Calculations on an O atom (bonded to 4 In; 3.93 Å from the defect) at interstitial H (charge +1; as a hydroxyl; nearest metals In at 2.5 Å, In at 2.6 Å, In at 2.8 Å, In at 2.9 Å and In at 2.9 Å) in amorphous In-Ga oxide (In:Ga = 3:1) with r2SCAN (remark: not checked against measurements; a learned potential made the glass; without the cell's charged background, about 0.2 eV higher per unit of positive charge; with the core hole its sign may differ) yield an initial-state O 1s binding-energy shift (relative to its element's mean in the defect-free film) of 0.28 eV and an initial-state O 1s binding-energy shift (relative to the same atom without the defect) of 0.16 eV.
Calculations on an O atom (bonded to 1 In, 1 Ga and 1 Zn; 3.20 Å from the defect) at interstitial H (charge +1; as a hydroxyl; nearest metals Ga at 2.5 Å, Ga at 2.5 Å, Zn at 2.6 Å, In at 2.9 Å and In at 3.2 Å) in InGaZnO4 in a low-density amorphous state at 4.75 g/cm³ with r2SCAN (remark: not checked against measurements; a learned potential made the glass; the structure isn't a minimum in HSE06; without the cell's charged background, about 0.2 eV higher per unit of positive charge; with the core hole its sign may differ) yield an initial-state O 1s binding-energy shift (relative to its element's mean in the defect-free film) of 0.32 eV and an initial-state O 1s binding-energy shift (relative to the same atom without the defect) of 0.49 eV.
Calculations on an O atom (bonded to 4 In; 3.46 Å from the defect) at an O vacancy (charge +2; the missing O was bonded to 3 In; nearest metals In at 2.1 Å, In at 2.2 Å, In at 2.6 Å, In at 2.7 Å and Zn at 3.6 Å) in amorphous In-Ga-Zn oxide (In:Ga:Zn = 3:1:2) with r2SCAN (remark: not checked against measurements; a learned potential made the glass; without the cell's charged background, about 0.2 eV higher per unit of positive charge; with the core hole its sign may differ) yield an initial-state O 1s binding-energy shift (relative to its element's mean in the defect-free film) of 0.58 eV and an initial-state O 1s binding-energy shift (relative to the same atom without the defect) of 0.24 eV.
With r2SCAN, we obtain for an O atom (bonded to 1 Ga and 3 Zn; 3.67 Å from the defect) at an O vacancy holding one H (charge -1; as H on metal; the missing O was bonded to 1 In and 3 Zn; nearest metals Ga at 1.5 Å, In at 1.8 Å, Zn at 2.5 Å, Zn at 2.6 Å and Zn at 3.3 Å) in amorphous In-Ga-Zn-O (In:Ga:Zn = 1:1:4) (remark: not checked against measurements; a learned potential made the glass; metals trap two of the electrons, and in HSE06 such forms are almost never as stable as charge +1; without the cell's charged background, about 0.2 eV higher per unit of positive charge; with the core hole its sign may differ) an initial-state O 1s binding-energy shift (relative to its element's mean in the defect-free film) of -0.84 eV and an initial-state O 1s binding-energy shift (relative to the same atom without the defect) of -0.45 eV.
Calculations on an O atom (bonded to 3 Ga; 2.78 Å from the defect) at an O vacancy (charge +2; the missing O was bonded to 2 In and 1 Ga; nearest metals Ga at 2.1 Å, In at 2.4 Å, In at 2.7 Å, Ga at 3.0 Å and Ga at 3.4 Å) in amorphous In-Ga-O with In:Ga = 1:2 with r2SCAN (remark: not checked against measurements; a learned potential made the glass; without the cell's charged background, about 0.2 eV higher per unit of positive charge; with the core hole its sign may differ) yield an initial-state O 1s binding-energy shift (relative to its element's mean in the defect-free film) of 0.84 eV and an initial-state O 1s binding-energy shift (relative to the same atom without the defect) of 0.23 eV.
With r2SCAN, we obtain for an O atom (neighbours Ga at 1.89 Å (which has 4 O), In at 2.14 Å (5 O), In at 2.24 Å (5 O), In at 2.32 Å (5 O); 2.71 Å from the defect) at interstitial H (charge -1; as H on metal; nearest metals Ga at 1.7 Å, Zn at 2.0 Å, Zn at 2.4 Å, Zn at 2.8 Å and Zn at 3.2 Å) in amorphous In-Ga-Zn-O (In:Ga:Zn = 2:1:3) (remark: not checked against measurements; a learned potential made the glass; usually not the lowest form at this charge; without the cell's charged background, about 0.2 eV higher per unit of positive charge; with the core hole its sign may differ) an initial-state O 1s binding-energy shift (relative to its element's mean in the defect-free film) of -0.19 eV and an initial-state O 1s binding-energy shift (relative to the same atom without the defect) of 0.43 eV.
With r2SCAN, we obtain for an O atom (neighbours Ga at 1.82 Å (which has 4 O), Ga at 1.82 Å (4 O), In at 2.21 Å (6 O); 2.55 Å from the defect) at an O vacancy holding one H (charge +1; as H on metal; the missing O was bonded to 1 Ga and 2 Zn; nearest metals Zn at 1.7 Å, Zn at 1.8 Å, Ga at 2.6 Å, Zn at 3.1 Å and Ga at 3.2 Å) in amorphous In-Ga-Zn oxide (In:Ga:Zn = 1:1:2) (remark: not checked against measurements; a learned potential made the glass; without the cell's charged background, about 0.2 eV higher per unit of positive charge; with the core hole its sign may differ) an initial-state O 1s binding-energy shift (relative to its element's mean in the defect-free film) of 0.00 eV and an initial-state O 1s binding-energy shift (relative to the same atom without the defect) of 0.25 eV.
Calculations on an O atom (bonded to 4 In; 2.65 Å from the defect) at an O vacancy holding one H (charge -1; as H on metal; the missing O was bonded to 2 In and 1 Ga; nearest metals In at 1.7 Å, In at 1.8 Å, In at 2.1 Å, In at 3.0 Å and In at 3.6 Å) in amorphous In-Ga-Zn-O (In:Ga:Zn = 4:1:1) with r2SCAN (remark: not checked against measurements; a learned potential made the glass; it may ionize in a larger cell; metals trap two of the electrons, and in HSE06 such forms are almost never as stable as charge +1; without the cell's charged background, about 0.2 eV higher per unit of positive charge; with the core hole its sign may differ) yield an initial-state O 1s binding-energy shift (relative to its element's mean in the defect-free film) of 0.26 eV and an initial-state O 1s binding-energy shift (relative to the same atom without the defect) of 0.07 eV.
With r2SCAN, we obtain for an O atom (bonded to 2 Ga and 1 Zn; 2.71 Å from the defect) at interstitial H (charge -1; as H on metal; nearest metals Ga at 1.5 Å, Ga at 1.8 Å, Ga at 3.0 Å, Ga at 3.1 Å and Ga at 3.2 Å) in amorphous Ga-Zn-O with Ga:Zn = 5:1 (remark: not checked against measurements; a learned potential made the glass; usually not the lowest form at this charge; without the cell's charged background, about 0.2 eV higher per unit of positive charge; with the core hole its sign may differ) an initial-state O 1s binding-energy shift (relative to its element's mean in the defect-free film) of -0.19 eV and an initial-state O 1s binding-energy shift (relative to the same atom without the defect) of -0.09 eV.
Calculations on an O atom (bonded to 4 Zn; 2.89 Å from the defect) at interstitial H (charge -1; as H on metal; nearest metals Zn at 1.7 Å, In at 2.0 Å, In at 2.8 Å, In at 3.0 Å and Zn at 3.1 Å) in amorphous In-Ga-Zn-O (In:Ga:Zn = 5:1:6) with r2SCAN (remark: not checked against measurements; a learned potential made the glass; usually not the lowest form at this charge; without the cell's charged background, about 0.2 eV higher per unit of positive charge; with the core hole its sign may differ) yield an initial-state O 1s binding-energy shift (relative to its element's mean in the defect-free film) of -0.08 eV and an initial-state O 1s binding-energy shift (relative to the same atom without the defect) of -0.07 eV.
Calculations on an O atom (bonded to 4 In; 3.99 Å from the defect) at an O vacancy (charge 0; the missing O was bonded to 3 In and 1 Zn; nearest metals Zn at 1.7 Å, In at 2.1 Å, In at 2.1 Å, In at 2.6 Å and In at 3.5 Å) in amorphous In-Ga-Zn-O (In:Ga:Zn = 2:1:1) with r2SCAN (remark: not checked against measurements; a learned potential made the glass; with the core hole its sign may differ) yield an initial-state O 1s binding-energy shift (relative to its element's mean in the defect-free film) of 0.15 eV and an initial-state O 1s binding-energy shift (relative to the same atom without the defect) of -0.14 eV.
Calculations on an O atom (bonded to 3 In; 2.22 Å from the defect) at interstitial H (charge +1; as a hydroxyl; nearest metals In at 2.6 Å, In at 2.8 Å, In at 2.9 Å, In at 3.2 Å and In at 3.3 Å) in In2O3 in the amorphous phase with r2SCAN (remark: not checked against measurements; a learned potential made the glass; without the cell's charged background, about 0.2 eV higher per unit of positive charge; with the core hole its sign may differ) yield an initial-state O 1s binding-energy shift (relative to its element's mean in the defect-free film) of -0.01 eV and an initial-state O 1s binding-energy shift (relative to the same atom without the defect) of 0.14 eV.
With r2SCAN, we obtain for an O atom (bonded to 1 Ga and 2 Zn; 3.28 Å from the defect) at an O vacancy holding one H (charge +1; as H on metal; the missing O was bonded to 1 In, 1 Ga and 1 Zn; nearest metals Zn at 1.7 Å, Ga at 2.0 Å, In at 2.6 Å, Ga at 3.1 Å and Ga at 3.2 Å) in amorphous In-Ga-Zn-O (In:Ga:Zn = 1:3:2) (remark: not checked against measurements; a learned potential made the glass; without the cell's charged background, about 0.2 eV higher per unit of positive charge; with the core hole its sign may differ) an initial-state O 1s binding-energy shift (relative to its element's mean in the defect-free film) of -0.15 eV and an initial-state O 1s binding-energy shift (relative to the same atom without the defect) of 0.04 eV.
Calculations on an O atom (bonded to 2 In and 2 Zn; 3.56 Å from the defect) at interstitial H (charge -1; as a hydroxyl; nearest metals In at 2.6 Å, In at 2.6 Å, Zn at 2.7 Å, Zn at 2.8 Å and Zn at 3.0 Å) in amorphous In-Ga-Zn oxide (In:Ga:Zn = 2:1:2) with r2SCAN (remark: not checked against measurements; a learned potential made the glass; it may ionize in a larger cell; metals trap two of the electrons, and in HSE06 such forms are almost never as stable as charge +1; includes a lasting rearrangement of the glass; without the cell's charged background, about 0.2 eV higher per unit of positive charge; with the core hole its sign may differ) yield an initial-state O 1s binding-energy shift (relative to its element's mean in the defect-free film) of 0.14 eV and an initial-state O 1s binding-energy shift (relative to the same atom without the defect) of 0.34 eV.
With r2SCAN, we obtain for an O atom (bonded to 2 In, 1 Ga and 1 Zn; to 2 In and 1 Ga without the defect; 2.76 Å from the defect) at an O vacancy (charge 0; the missing O was bonded to 3 In and 1 Zn; nearest metals In at 1.8 Å, Zn at 1.8 Å, In at 2.5 Å, In at 3.1 Å and Zn at 3.6 Å) in amorphous In-Ga-Zn-O (In:Ga:Zn = 4:2:3) (remark: not checked against measurements; a learned potential made the glass; with the core hole its sign may differ) an initial-state O 1s binding-energy shift (relative to its element's mean in the defect-free film) of 0.46 eV and an initial-state O 1s binding-energy shift (relative to the same atom without the defect) of 0.32 eV.
With r2SCAN, we obtain for an O atom (bonded to 3 In and 1 Ga; 2.51 Å from the defect) at an O vacancy (charge 0; the missing O was bonded to 3 In; nearest metals In at 1.7 Å, In at 1.9 Å, In at 2.6 Å, Ga at 3.4 Å and Ga at 3.5 Å) in amorphous In-Ga-O with In:Ga = 1:1 (remark: not checked against measurements; a learned potential made the glass; with the core hole its sign may differ) an initial-state O 1s binding-energy shift (relative to its element's mean in the defect-free film) of 0.29 eV and an initial-state O 1s binding-energy shift (relative to the same atom without the defect) of 0.35 eV.